gallium arsenide (GaAs), Cl interstitial, net charge +1 e / DFT-r2SCAN / distance between Cl and its nearest As neighbour 2.23 Å / distance between Cl and its nearest Ga neighbour 2.31 Å / Cl–As distance to the 2nd nearest As atom 2.90 Å / 2nd to 3rd shortest Cl–Ga interatomic distance 3.12 Å